Simulation summary

Task: estimate the DFT-r2SCAN result for MgAlSi [Pnma].
Answer: unscreened intraband plasma energy 5.72 eV, lowest unscreened intraband plasma energy over electric-field directions 3.34 eV, first (lowest) plasmon energy 15.64 eV, αs (opaque sample) 33 %, T_lum (film thickness 10 nm) 18 % and spectral width of the hyperbolic regime 0.00 eV